Within G0W0@r²SCAN (with r²SCAN's spin-orbit coupling added), Bi₂CsO₆V [P1̄, #2] is found to have a minimum vertical band gap from one-shot GW with spin-orbit coupling of 4.20 eV and a calculated difference between the direct and fundamental band gaps (G0W0+SOC) of 0.27 eV.
ullmannite-type IrSbSe was studied in G0W0@r²SCAN (with r²SCAN's spin-orbit coupling added), where its minimum vertical band gap from one-shot GW with spin-orbit coupling equals 1.89 eV and its calculated difference between the direct and fundamental band gaps (G0W0+SOC) equals 0.25 eV.
Within G0W0@r²SCAN, Li₂O₃Si [C2/m, #12] is found to have a minimum vertical band gap from one-shot GW with spin-orbit coupling of 10.91 eV and a calculated difference between the direct and fundamental band gaps (G0W0+SOC) of 0.32 eV.
Within G0W0@r²SCAN (with r²SCAN's spin-orbit coupling added), Na₂O₁₃W₄ [C2/m, #12] is found to have a minimum vertical band gap from one-shot GW with spin-orbit coupling of 3.59 eV and a calculated difference between the direct and fundamental band gaps (G0W0+SOC) of 0.89 eV.
Within G0W0@r²SCAN, O₅V₂ [F4̄3m, #216] is found to have a minimum vertical band gap from one-shot GW with spin-orbit coupling of 1.84 eV and a calculated difference between the direct and fundamental band gaps (G0W0+SOC) of 0.19 eV.
O₁₂S₄ [P4̄2₁c, #114] was studied in G0W0@r²SCAN, where its minimum vertical band gap from one-shot GW with spin-orbit coupling equals 9.70 eV and its calculated difference between the direct and fundamental band gaps (G0W0+SOC) equals 0.00 eV.
O₂Sb [P6̄m2, #187] was studied in G0W0@r²SCAN (with r²SCAN's spin-orbit coupling added), where its minimum vertical band gap from one-shot GW with spin-orbit coupling equals 3.56 eV and its calculated difference between the direct and fundamental band gaps (G0W0+SOC) equals 0.51 eV.
Within G0W0@r²SCAN, Be₂Mg₃N₄OSi [P3m1, #156] is found to have a minimum vertical band gap from one-shot GW with spin-orbit coupling of 6.62 eV and a calculated difference between the direct and fundamental band gaps (G0W0+SOC) of 0.33 eV.
takedaite (B₂Ca₃O₆) was studied in G0W0@r²SCAN, where its minimum vertical band gap from one-shot GW with spin-orbit coupling equals 7.93 eV and its calculated difference between the direct and fundamental band gaps (G0W0+SOC) equals 0.00 eV.
Within G0W0@r²SCAN (with r²SCAN's spin-orbit coupling added), pre-perovskite O₃PbTi is found to have a minimum vertical band gap from one-shot GW with spin-orbit coupling of 4.06 eV and a calculated difference between the direct and fundamental band gaps (G0W0+SOC) of 0.00 eV.
Se₇Sn₄ [C2, #5] was studied in G0W0@r²SCAN (with r²SCAN's spin-orbit coupling added), where its minimum vertical band gap from one-shot GW with spin-orbit coupling equals 1.18 eV and its calculated difference between the direct and fundamental band gaps (G0W0+SOC) equals 0.20 eV.
Within G0W0@r²SCAN (with r²SCAN's spin-orbit coupling added), Al₂AsMgSbSe₄ [R3m, #160] is found to have a minimum vertical band gap from one-shot GW with spin-orbit coupling of 2.08 eV and a calculated difference between the direct and fundamental band gaps (G0W0+SOC) of 0.12 eV.
Within G0W0@r²SCAN, AlN is found to have a minimum vertical band gap from one-shot GW with spin-orbit coupling of 6.40 eV and a calculated difference between the direct and fundamental band gaps (G0W0+SOC) of 0.00 eV.
Within G0W0@r²SCAN (with r²SCAN's spin-orbit coupling added), BiO₂ [C2/c, #15] is found to have a minimum vertical band gap from one-shot GW with spin-orbit coupling of 2.60 eV and a calculated difference between the direct and fundamental band gaps (G0W0+SOC) of 0.11 eV.
In₂Se₂Te [I4₁md, #109] was studied in G0W0@r²SCAN (with r²SCAN's spin-orbit coupling added), where its minimum vertical band gap from one-shot GW with spin-orbit coupling equals 2.48 eV and its calculated difference between the direct and fundamental band gaps (G0W0+SOC) equals 0.00 eV.
Within G0W0@r²SCAN (with r²SCAN's spin-orbit coupling added), GaAlTeS [P63mc] is found to have a minimum vertical band gap from one-shot GW with spin-orbit coupling of 1.72 eV and a calculated difference between the direct and fundamental band gaps (G0W0+SOC) of 0.32 eV.
Within G0W0@r²SCAN (with r²SCAN's spin-orbit coupling added), Al₂Ga₄S₃Te₃ [Cm, #8] is found to have a minimum vertical band gap from one-shot GW with spin-orbit coupling of 1.63 eV and a calculated difference between the direct and fundamental band gaps (G0W0+SOC) of 0.14 eV.
ISbTe [P3m1, #156] was studied in G0W0@r²SCAN (with r²SCAN's spin-orbit coupling added), where its minimum vertical band gap from one-shot GW with spin-orbit coupling equals 0.91 eV and its calculated difference between the direct and fundamental band gaps (G0W0+SOC) equals 0.00 eV.
Within G0W0@r²SCAN (with r²SCAN's spin-orbit coupling added), spinel MgSc₂Se₄ [Fd3̄m, #227] is found to have a minimum vertical band gap from one-shot GW with spin-orbit coupling of 2.66 eV and a calculated difference between the direct and fundamental band gaps (G0W0+SOC) of 0.00 eV.
Within G0W0@r²SCAN (with r²SCAN's spin-orbit coupling added), F₄O₃Te₂Zn [Pmn2₁, #31] is found to have a minimum vertical band gap from one-shot GW with spin-orbit coupling of 5.89 eV and a calculated difference between the direct and fundamental band gaps (G0W0+SOC) of 0.00 eV.
AlAs₃Ca₃ [Cmce, #64] was studied in G0W0@r²SCAN (with r²SCAN's spin-orbit coupling added), where its minimum vertical band gap from one-shot GW with spin-orbit coupling equals 2.03 eV and its calculated difference between the direct and fundamental band gaps (G0W0+SOC) equals 0.00 eV.
Within G0W0@r²SCAN (with r²SCAN's spin-orbit coupling added), beta-GaLiO₂ is found to have a minimum vertical band gap from one-shot GW with spin-orbit coupling of 6.19 eV and a calculated difference between the direct and fundamental band gaps (G0W0+SOC) of 0.00 eV.
PbTiSe3 [Pnma] was studied in G0W0@r²SCAN (with r²SCAN's spin-orbit coupling added), where its minimum vertical band gap from one-shot GW with spin-orbit coupling equals 0.75 eV and its calculated difference between the direct and fundamental band gaps (G0W0+SOC) equals 0.00 eV.
Within G0W0@r²SCAN (with r²SCAN's spin-orbit coupling added), S₂Sb [C2/m, #12] is found to have a minimum vertical band gap from one-shot GW with spin-orbit coupling of 2.07 eV and a calculated difference between the direct and fundamental band gaps (G0W0+SOC) of 0.37 eV.